Task: estimate the DFT (r2SCAN) result for ZrTa(PO₄)₃ (No. 161).
Answer: mean Bader charge (Zr) 2.84 e, mean Bader charge (Ta) 3.18 e, mean Bader charge (P) 3.93 e and mean Bader charge (O) -1.48 e

Task: estimate the DFT (r2SCAN) result for CoGaSe₃ (No. 62).
Answer: mean Bader charge (Co) 0.65 e, mean Bader charge (Ga) 1.05 e and mean Bader charge (Se) -0.56 e

Q: What does DFT (r2SCAN) give for Eu(CO₃)F (No. 5)?
A: The mean Bader charge (Eu) is 2.23 e, the mean Bader charge (C) is 2.40 e, the mean Bader charge (O) is -1.28 e and the mean Bader charge (F) is -0.79 e.

Task: estimate the DFT (r2SCAN) result for Ca₃Mg₇Ag₄ (No. 12).
Answer: mean Bader charge (Ca) 1.35 e, mean Bader charge (Mg) 1.04 e and mean Bader charge (Ag) -2.83 e

Task: estimate the DFT (r2SCAN) result for AlSiP (No. 160).
Answer: mean Bader charge (Al) 2.15 e, mean Bader charge (Si) -0.02 e and mean Bader charge (P) -2.12 e

Q: What does DFT (r2SCAN) give for Pd₂Cu₂As (No. 15)?
A: The mean Bader charge (Pd) is -0.19 e, the mean Bader charge (Cu) is 0.21 e and the mean Bader charge (As) is -0.04 e.

Task: estimate the r2SCAN+rVV10 result for Sr₂P₂S₆·10H₂O (No. 2).
Answer: mean Bader charge (Sr) 1.68 e, mean Bader charge (H) 0.61 e, mean Bader charge (P) 1.39 e, mean Bader charge (O) -1.26 e and mean Bader charge (S) -0.94 e

Task: estimate the DFT (r2SCAN) result for Zr4GeSb7 (Pm).
Answer: mean Bader charge (Zr) 1.47 e, mean Bader charge (Ge) -0.59 e and mean Bader charge (Sb) -0.75 e